{"formula": "interstitial oxygen near the interface between amorphous Al2O3 and the underlying amorphous In3GaZn2O8", "case": "2.5 Å into the amorphous In3GaZn2O8 from interface 2, bonded to 1 Ga + 2 In + 1 Zn at charge +1, bonded to 3 In + 1 Zn at charge -2", "xc": "TASK", "remark": "one site in one model; one charge is only metastable; the glass itself may hold the carrier; the defect moves or rebonds away from this site; the same calculation in HSE06 missed its lab check", "ε(+1/0) − E_VBM, a-In3GaZn2O8 [eV]": -0.04}
{"formula": "substitutional N on an O site with added H near the amorphous HfO2/amorphous In3GaZn2O8 interface", "case": "2.6 angstroms inside the In3GaZn2O8 (amorphous) from interface 1", "xc": "HISS", "remark": "one site in one model; the passivant doesn't stay bonded at the defect; a nearby site is lower; a lower state of another sort isn't counted; includes a wider rearrangement of the stack; the same calculation in HSE06 missed its lab check", "ε(+6/+5) − E_VBM, a-In3GaZn2O8 [eV]": 1.43, "ε(+5/0) − E_VBM, a-In3GaZn2O8 [eV]": 2.09}